Calculated properties

crystal	symmetry	case	method	remark	magnetic moment per atom [Bohr magnetons per atom]
trigonal IrCo₄Pt	P3̄m1	(101̄0) face, film 11.3 angstroms in thickness	r2SCAN	-	1.4
cubic Mn₂CoZn	F4̄3m	-	PBEsol+SOC	doubtful	0.3
V₂MoAu	-	(100)-cut slab, thickness ≈ 9 Å, indices referred to the ordered cell, Cu substituted for the outermost Au	PBEsol	-	0.2
trigonal SrCoSeO₆	P312	(112̄0) face, film 9.7 angstroms in thickness	HISS	-	0.2
CoPt₂O₆	-	(101̄0)-cut slab, ca. 13 Å thick, in the ordered crystal's own setting	BEEF-vdW	-	0.3
Ti₄Fe₂As₃	-	(010)-cut slab, ~11 Å slab cut parallel to the {10-10} planes of the hexagonal parent structure	optPBE-vdW	-	0.3
hexagonal Sr₂AgPdNi₇Au	P6̄m2	-	PBEsol	-	0.2
VFeGa	-	(110)-cut slab, thickness ~10 Å, In replacing the outermost Ga atoms	r2SCAN	doubtful	0.1
monoclinic Nb₃ReSe₈	Cm	-	PBEsol	-	0.0
monoclinic NiWO₄	P2/c	(110) face, film 10.6 angstroms in thickness	SCAN+rVV10	not the ground state	0.3
monoclinic GdNbO₄	P2/c	(010) face, film 10.9 angstroms in thickness	PBEsol	-	1.2
tetragonal BaFeRhP₂	I4̄m2	(100) face, film 3.8 angstroms in thickness	PBEsol	doubtful	0.4
MnCr2O8	P-3	-	LDA	-	0.3
tetragonal Cu₂MnSiS₄	I4̄2m	(100) face, film 13.2 angstroms in thickness	HISS	-	0.6
NiCuF6	R-3	(11-20) surface, 7.3 Å film	r2SCAN	doubtful	0.2
orthorhombic Co₂Pt₂Cu	Imm2	(110) face, film 6.4 angstroms in thickness	PBEsol	-	0.9